Computed values

[r2SCAN meta-GGA] Ga4Ni3CoIr4Fe2Hf2 (#42): DOS within ~0.4 eV of E_F = 0.469 states/eV per atom, electron spin polarization in an energy window around E_F = -5.05 %, highest spin moment of any atom = 2.950 Bohr magnetons
[DFT (PBEsol)] Al5Cu6Ta (#65), +2.4% biaxial strain in the (001) plane: DOS within ~0.4 eV of E_F = 0.406 states/eV per atom, strain-induced change in total energy = 2.909 meV atom⁻¹, average in-plane normal stress (+ tensile, − compressive) = 1.401 GPa
[HSEsol] MoV2Se6 (#2), C2/m order: DOS within ~0.4 eV of E_F = 0.231 states/eV per atom
[rev-vdW-DF2] TaNb3S8 (Imm2), at 3 GPa: DOS within ~0.4 eV of E_F = 0.685 states/eV per atom